## La2NiTe6 (Amm2), wavelength: 633, thickness: 10
DFT-r2SCAN results
smallest eigenvalue of the plasma frequency tensor: 0.39 eV
ratio of the second-largest to the largest principal plasma energy: 0.95
reflectivity at 633 nm: 45 %
negative of the ratio of the real to the imaginary part of the permittivity at 633 nm: 0.00
CIELAB lightness: 66
CIELAB a*: 7

## SrSc4O6 (Cmcm)
DFT-r2SCAN results
smallest eigenvalue of the plasma frequency tensor: 1.05 eV
ratio of the second-largest to the largest principal plasma energy: 0.95
solar absorptivity of a planar surface: 53 %
visible light transmission (VLT) at 10 nm film thickness: 85 %
negative of the ratio of the real to the imaginary part of the permittivity at 633 nm: 0.59
reflectivity at 633 nm: 53 %

## Ta4N5 (I4/m, no. 87)
r²SCAN+rVV10 results
smallest eigenvalue of the plasma frequency tensor: 2.99 eV
ratio of the second-largest to the largest principal plasma energy: 0.36
solar absorptivity of a planar surface: 36 %
visible light transmission (VLT) at 10 nm film thickness: 20 %
negative of the ratio of the real to the imaginary part of the permittivity at 633 nm: 0.06
reflectivity at 633 nm: 68 %

## NbSe4 (P4/mcc, no. 124)
DFT-r2SCAN results
smallest eigenvalue of the plasma frequency tensor: 2.19 eV
ratio of the second-largest to the largest principal plasma energy: 0.57
solar absorptivity of a planar surface: 61 %
visible light transmission (VLT) at 10 nm film thickness: 37 %
negative of the ratio of the real to the imaginary part of the permittivity at 633 nm: 0.00
reflectivity at 633 nm: 37 %

## LaPt2O4 (P42/mmc, no. 131)
DFT-r2SCAN results
smallest eigenvalue of the plasma frequency tensor: 0.92 eV
ratio of the second-largest to the largest principal plasma energy: 1
solar absorptivity of a planar surface: 55 %
visible light transmission (VLT) at 10 nm film thickness: 90 %
negative of the ratio of the real to the imaginary part of the permittivity at 633 nm: 0.00
reflectivity at 633 nm: 30 %

## Sr3V2MoO9 (P4/mmm, no. 123)
DFT-r2SCAN results
smallest eigenvalue of the plasma frequency tensor: 0.13 eV
ratio of the second-largest to the largest principal plasma energy: 1
solar absorptivity of a planar surface: 55 %
visible light transmission (VLT) at 10 nm film thickness: 86 %
negative of the ratio of the real to the imaginary part of the permittivity at 633 nm: 0.31
reflectivity at 633 nm: 23 %

## Mg3Zr12N16 (R-3m, no. 166)
DFT-r2SCAN results
smallest eigenvalue of the plasma frequency tensor: 5.03 eV
ratio of the second-largest to the largest principal plasma energy: 1
solar absorptivity of a planar surface: 44 %
visible light transmission (VLT) at 10 nm film thickness: 81 %
negative of the ratio of the real to the imaginary part of the permittivity at 633 nm: 0.00
reflectivity at 633 nm: 10 %

## BaNbO3 (P63/mmc)
DFT-r2SCAN results
smallest eigenvalue of the plasma frequency tensor: 1.48 eV
ratio of the second-largest to the largest principal plasma energy: 1
solar absorptivity of a planar surface: 68 %
visible light transmission (VLT) at 10 nm film thickness: 90 %
negative of the ratio of the real to the imaginary part of the permittivity at 633 nm: 0.00
reflectivity at 633 nm: 20 %